First-principles data

DFT-r2SCAN gives YTiSn (P4/nmm) (on the lattice of YTiGe) a Drude plasma energy (mean over directions) of 2.748 eV, a Drude plasma energy (in the basal plane) of 3.102 eV, a Drude plasma energy (along c) of 1.846 eV, a resistivity times mean free path, ρλ (mean over directions) of 18.27 10⁻¹⁶ Ω m², a resistivity times mean free path, ρλ (in the basal plane) of 14.52 10⁻¹⁶ Ω m² and a resistivity times mean free path, ρλ (along c) of 37.83 10⁻¹⁶ Ω m².

DFT-PBEsol gives L12 PtCu₃ (at 3 GPa) a Drude plasma energy (mean over directions) of 6.674 eV and a resistivity times mean free path, ρλ (mean over directions) of 8.501 10⁻¹⁶ Ω m².

DFT-PBEsol gives TaMoCS (P3m1, No. 156) (remark: doubtful) a Drude plasma energy (mean over directions) of 5.301 eV and a Drude plasma energy (in the basal plane) of 5.559 eV.

DFT-r2SCAN gives B2 PdCu (Pm-3m, No. 221) a Drude plasma energy (mean over directions) of 5.983 eV, a resistivity times mean free path, ρλ (mean over directions) of 9.781 10⁻¹⁶ Ω m² and a Poisson's ratio (Hill average) of 0.368.

DFT-r2SCAN predicts that LiGa (Fd-3m, No. 227) has a Drude plasma energy (mean over directions) of 1.990 eV and a resistivity times mean free path, ρλ (mean over directions) of 77.52 10⁻¹⁶ Ω m².

DFT-r2SCAN gives rhombohedral elemental antimony (R-3m, No. 166) (uniaxial ε_[1-100] = +1%, ε_⊥ = 0) a Drude plasma energy (mean over directions) of 2.227 eV and a resistivity times mean free path, ρλ (mean over directions) of 90.37 10⁻¹⁶ Ω m².

DFT-r2SCAN predicts that CoAuAl₂ (Fm-3m, No. 225) (in the unit cell of CoCuAl₂) (remark: doubtful) has a Drude plasma energy (mean over directions) of 6.287 eV and a resistivity times mean free path, ρλ (mean over directions) of 9.058 10⁻¹⁶ Ω m².